DFT results

Task: estimate the HSE06 hybrid DFT result for a Si dangling bond (backed by two N and one O) with the Si replaced by As, near the Si4O5N2/Si(001) interface (4.1 Å into the amorphous Si4O5N2 from interface 1) (remark: one site in one model; this method missed its lab check).
Answer: a_iso (75As, atom with the most spin, q = -1) -18.0 MHz

Task: estimate the HSE06 hybrid DFT result for a near-interface Ga vacancy, HfO2 on (110) GaAs (7.1 Å into the GaAs from interface 2, the lower (110) face of GaAs against HfO2, at a site bonded to 4 As) (remark: one site in one model; this method missed its lab check).
Answer: a_iso (75As, atom with the most spin, q = -2) 357.8 MHz